| crystal | space group | system | experiment | functional | VBM depth below vacuum [eV] |
|---|---|---|---|---|---|
| As2Te2S | R-3m | (0001) surface | - | r2SCAN+rVV10 | 5.0 |
| 10H-SiC | P3m1 | (11-20)-oriented surface | SiC (phase not stated): ionisation energy = 6.5 eV (approximate value) | r2SCAN | 5.6 |
| rhombohedral Bi3ScS6 | R-3 | (11-20)-oriented surface | - | r2SCAN+rVV10 | 5.6 |
| monoclinic Cd2Mn3O8 | C2/m | (100)-oriented surface | - | r2SCAN+U | 5.1 |
| rhombohedral Bi2Te3 | R-3m | (0001) surface | Bi2Te3 (R-3m): ionisation energy = 5.3 eV (photoemission threshold) | r2SCAN+D4 | 5.7 |
| scheelite-type BaWO4 | I41/a | (001) surface | - | r2SCAN+U | 7.2 |
| rhombohedral ordered MgTe0.75S0.25 | R3m | (11-20)-oriented surface | - | r2SCAN+rVV10 | 6.0 |
| 1T-TiS2 | - | (0001)-oriented surface | - | r2SCAN+rVV10 | 6.1 |
| trigonal CaAl2Ge2O8 | P-3 | (0001)-oriented surface | - | r2SCAN | 5.7 |
| CuIn3P2Se2 | P-4m2 | (001) surface | - | r2SCAN | 6.1 |
| tetragonal NaTaO3 | - | (102)-oriented surface | - | r2SCAN | 6.7 |
| rhombohedral Ac6IrO12 | R-3 | (0001)-oriented surface | - | r2SCAN | 4.7 |
| monoclinic ScNb3O9 | P2_1/m | (10-2)-oriented surface | - | r2SCAN | 7.2 |
| trigonal K2BaO2 | P-3m1 | (0001)-oriented surface | - | r2SCAN+rVV10 | 1.5 |
| LaTiO2N | I212121 | (103) surface | - | r2SCAN | 4.7 |
| orthorhombic Co2O3 | Pbcn | (100)-oriented surface, spin-restricted | - | r2SCAN | 5.3 |
| tetragonal RbLiZnO2 | I-4m2 | (001)-oriented surface | - | r2SCAN+rVV10 | 1.8 |
| tetragonal Sr2BeSi2O7 | P-42_1m | (201)-oriented surface | - | r2SCAN | 5.7 |
| MgCN2 | R-3m | (01-12) surface | - | r2SCAN+rVV10 | 5.7 |
| Mg2HgZn2Se5 | C2 | (10-2) surface | - | r2SCAN | 6.1 |
| tetragonal HgBeS2 | I-42d | (102)-oriented surface | - | r2SCAN | 6.3 |
| monoclinic HfSnO4 | P2/c | (11-1)-oriented surface | - | r2SCAN | 7.2 |
| monoclinic MgIrO4 | P2/c | (010)-oriented surface | - | r2SCAN | 5.7 |
| Ba4Hf3O10 | I4/mmm | (001) surface | - | r2SCAN | 4.0 |
| rhombohedral TlLaSe2 | R-3m | (0001)-oriented surface | - | r2SCAN | 4.6 |
| tetragonal Sr5Bi2O2 | P4/mmm | (101)-oriented surface | - | r2SCAN | 3.4 |
| Tl2Se | P-3m1 | (0001) surface | - | r2SCAN+rVV10 | 3.5 |
| MgZn4O5 | P3m1 | (11-20) surface | - | r2SCAN | 5.9 |
| tetragonal SrCu2O2 | I4_1/amd | (100)-oriented surface | - | r2SCAN+U | 4.1 |
| Cd3BeTe4 | I-42m | (102) surface | - | r2SCAN | 5.5 |
| Mg2Ge2As3P | C2 | (30-1) surface | - | r2SCAN | 5.3 |
| orthorhombic YAlTe3 | Ama2 | (010)-oriented surface | - | r2SCAN | 5.7 |